{"formula": "α-Al2O3", "sg": "R-3c", "case": "C on O's site next to F on O's site, charge +1, spin 1, about C1 symmetry, nucleus: Al with 5 O at 1.82 to 2.09 Å and 1 C at 2.10 Å, 2.1 Å from the atom with the most spin", "xc": "HSE", "remark": "the ground state is unsure; the isotropic part lacks core polarization", "a_iso(²⁷Al) [MHz]": 30.3, "²⁷Al anisotropic hyperfine constant b (A∥ = a + 2b) [MHz]": 5.42}
{"formula": "wurtzite aluminum nitride", "sg": "P63mc", "case": "W atom occupying an Al lattice site (W_Al), charge +1, spin 1, about C3v symmetry, nucleus: Al with 4 N at 1.87 to 1.90 Å, 3.19 Å from the atom with the most spin, mean of 6 alike", "xc": "HSE", "remark": "the isotropic part lacks core polarization", "a_iso(²⁷Al) [MHz]": 9.95, "²⁷Al anisotropic hyperfine constant b (A∥ = a + 2b) [MHz]": 0.98}